Calculated properties

* pristine (100) facet of Cu, ordered monolayer of the sulfonic acid C12H26O3S (R-SO3H → RSO3* + ½ H2, R = dodecyl), 5.26 × 10¹⁴ molecules/cm², 2 per cell: optB88-vdW on rev-vdW-DF2 geometries (remark: not checked against measurements) reaction energy per molecule (from the uncoated surface and the gas, negative if favourable) -2.60 eV
* clean (001) surface of monoclinic HfO2, ordered monolayer of the sulfonic acid C12H26O3S (R-SO3H → RSO3* + H*, R = dodecyl, H* on a surface anion), 3.79 × 10¹⁴ molecules/cm², 1 per cell: optB88-vdW on rev-vdW-DF2 geometries (remark: not checked against measurements) reaction energy per molecule (from the uncoated surface and the gas, negative if favourable) -4.34 eV
* pristine α-Al2O3(0001), ordered monolayer of the phosphonic acid C12H11O3P (R-PO(OH)2 → RPO3H* + H*, R = biphenyl-4-yl, H* on a surface anion), 2.56 × 10¹⁴ molecules/cm², 1 per cell: optB88-vdW on rev-vdW-DF2 geometries (remark: not checked against measurements; protons moved, so the layer isn't quite the equation's product; includes a rearrangement of the surface) reaction energy per molecule (from the uncoated surface and the gas, negative if favourable) -5.05 eV
* uncoated TiN(100) substrate, ordered monolayer of the phosphonic acid C11H25O3P (R-PO(OH)2 → RPO3H* + ½ H2, R = undecyl), 4.48 × 10¹⁴ molecules/cm², 2 per cell: r2SCAN+rVV10 on rev-vdW-DF2 geometries (remark: not checked against measurements) reaction energy per molecule (from the uncoated surface and the gas, negative if favourable) -4.29 eV, work function of the uncoated surface 2.78 eV
* Si(111) surface whose outermost atoms are each bonded to one terminal H, ordered monolayer of the alkene C12H7F17 (Si-H* + R-CH=CH2 → Si-CH2CH2R*, R = 1H,1H,2H,2H-perfluorodecyl), 3.13 × 10¹⁴ molecules/cm², 2 per cell: r2SCAN+rVV10 on rev-vdW-DF2 geometries (remark: not checked against measurements) reaction energy per molecule (from the uncoated surface and the gas, negative if favourable) -2.26 eV
* clean (001) surface of monoclinic WO3, ordered monolayer of the alcohol C18H38O (R-OH → RO* + H*, R = octadecyl, H* on a surface anion), 1.84 × 10¹⁴ molecules/cm², 1 per cell: BEEF-vdW on rev-vdW-DF2 geometries (remark: not checked against measurements; protons moved, so the layer isn't quite the equation's product) reaction energy per molecule (from the uncoated surface and the gas, negative if favourable) -1.90 eV
* pristine (110) facet of Mo, ordered monolayer of the thiol C11H22S (R-SH → RS* + ½ H2, R = undec-10-enyl), 3.58 × 10¹⁴ molecules/cm², 1 per cell: BEEF-vdW on rev-vdW-DF2 geometries (remark: not checked against measurements) reaction energy per molecule (from the uncoated surface and the gas, negative if favourable) -2.94 eV, work function of the uncoated surface 4.79 eV
* bare W(110), ordered monolayer of the alkyne C8H6 (R-C≡CH → RCC* + ½ H2, R = phenyl), 4.72 molecules per nm², 2 per cell: rev-vdW-DF2 (remark: not checked against measurements) reaction energy per molecule (from the uncoated surface and the gas, negative if favourable) -3.96 eV, reaction energy per area (from the uncoated surface and the gas, negative if favourable) -18.7 eV/nm², work function of the uncoated surface 5.06 eV
* pristine (0001) facet of Ru, ordered monolayer of the phosphonic acid C12H24F3O3P (R-PO(OH)2 → RPO3H* + ½ H2, R = 12,12,12-trifluorododecyl), 3.97 × 10¹⁴ molecules/cm², 1 per cell: r2SCAN+rVV10 on rev-vdW-DF2 geometries (remark: not checked against measurements) reaction energy per molecule (from the uncoated surface and the gas, negative if favourable) -3.36 eV, work function of the uncoated surface 5.17 eV
* pristine (0001) facet of Co, ordered monolayer of the phosphonic acid C11H25O4P (R-PO(OH)2 → RPO3H* + ½ H2, R = 11-hydroxyundecyl), 3.81 × 10¹⁴ molecules/cm², 1 per cell: rev-vdW-DF2 (remark: not checked against measurements) reaction energy per molecule (from the uncoated surface and the gas, negative if favourable) -2.57 eV, reaction energy per area (from the uncoated surface and the gas, negative if favourable) -9.8 eV/nm², work function of the uncoated surface 5.22 eV